First-principles data

| crystal | space group | method | lattice constant a [Å] | lattice constant c [Å] |
|---|---|---|---|---|
| CuRh3 | I4/mmm, no. 139 | r2SCAN | 3.748 | 15.13 |